monoclinic BaInTaO5(110) slab [C2/c, monoclinic], 11.0 Å thick by r2SCAN meta-GGA -> calculated band gap 3.16 eV
rhombohedral CdZn4SeTe4(11-20) slab [R3m, rhombohedral], 4.3 Å thick by GGA-PBEsol -> ionization potential 5.46 eV
orthorhombic LaTa2N4 [Cmcm, orthorhombic] by HSE06 hybrid DFT -> density of states within about 0.4 eV of the Fermi level 0.139 states/eV per atom
NbRhPt3, (001)-oriented film, ~8 Å slab cut parallel to the {110} planes of the tetragonal parent structure by GGA-PBEsol -> density of states within about 0.2 eV of the Fermi level 0.816 states/eV per atom
monoclinic Hf3Zr3P2As2 [Cm, monoclinic] by r2SCAN meta-GGA -> formation energy -1.01 eV per atom
orthorhombic SrPb2F6(100) slab [Immm, orthorhombic], 8.3 Å thick by HSE06 hybrid DFT -> calculated smallest direct gap 5.962 eV
ScSi2TaO8 [I-4], Hf substituting for Sc, 1 in 4 by r2SCAN meta-GGA -> net spin moment of the cell 1 μB, largest spin moment on one atom 0.139 μB
trigonal BaNbRhO6 [P312, trigonal] by HISS -> largest spin moment on one atom 1.214 μB
Al6N5P [R3] by TASK -> onset of strong absorption (10 per μm) 5.243 eV, reflectance at 589 nm 13.41 %, refractive index at 589 nm 2.156, extinction coefficient at 589 nm 0.000, refractive index at 193 nm 2.703, extinction coefficient at 193 nm 0.793
tetragonal NbVFe2(110) slab [P4/mmm, tetragonal], 3.9 Å thick by DFT-LDA (remark: doubtful: it includes the strain energy of another functional's geometry) -> surface energy 3.13 J/m²
orthorhombic Sc2HfO5 [Cmcm, orthorhombic] by r2SCAN meta-GGA -> volume 13.4 Å³ per atom
monoclinic AgCu4Zn8 [C2/m, monoclinic], neutral zinc vacancy defect (site 3 of 4), cell size N_atoms = 26 by GGA-PBEsol -> density of states within about 0.4 eV of the Fermi level 0.270 states/eV per atom
trirutile-type lithium hexafluorogermanate, platinum dopant on a lithium site, 1 of 8 replaced by SCAN+rVV10 -> net spin moment of the cell 1 μB, largest spin moment on one atom 0.847 μB
trigonal Pd4Cu3Al2(10-11) slab [P-3m1, trigonal], 9.9 Å thick by r2SCAN meta-GGA -> work function 4.42 eV
α-Sr2VO4(100) slab [I4/mmm, tetragonal], 3.8 Å thick by GGA-PBEsol -> surface energy 0.96 J/m²
Pb10TeSSe8 [P-1] by HSE06 hybrid DFT -> density 8.037 g/cm³, mean distance to the nearest neighbour 3.049 Å, lattice constant a 7.576 Å, lattice constant b 8.747 Å, lattice constant c 9.781 Å, mean distance from S to its 6 nearest neighbours 3.034 Å
monoclinic beryllium diphosphide [C2/c, monoclinic], lithium dopant on a phosphorus site (site 4 of 5), 1 of 32 replaced by vdW-DF3-opt1 (remark: doubtful: it includes the strain energy of another functional's geometry) -> substitution energy 1.85 eV
monoclinic CaAl2SiO6 [Cc, monoclinic], germanium dopant on an aluminum site (4-fold site), 1 of 8 replaced by r2SCAN+D3(BJ) (remark: doubtful: it includes the strain energy of another functional's geometry) -> substitution energy 5.72 eV
monoclinic Eu2CN2Cl2(100) slab [C2/m, monoclinic], 9.4 Å thick by HSE12 -> calculated band gap 2.49 eV
Pt5Se7Te3 [P3m1], neutral Pt vacancy (site 1 of 5), 45-atom cell, from the pure elements by BEEF-vdW (remark: doubtful: it includes the strain energy of another functional's geometry) -> formation energy 1.45 eV
hexagonal WCoGe(10-10) slab [P-62m, hexagonal], 20.7 Å thick by DFT-LDA -> net magnetic moment 0.24 μB per atom
CdZnS2, (110) film, about 10 Å thick ({21-30} on the underlying hexagonal axes), with O for the outermost S by HSE06 hybrid DFT -> ionization potential 6.75 eV
rhombohedral Bi2AsSe(10-10) slab [R-3m, rhombohedral], 10.6 Å thick by r2SCAN meta-GGA -> surface energy 0.17 J/m²
orthorhombic RuWO5(100) slab [Pmma, orthorhombic], 9.6 Å thick by CHGNet 0.3.0 (machine-learned potential) -> surface energy 0.43 J/m²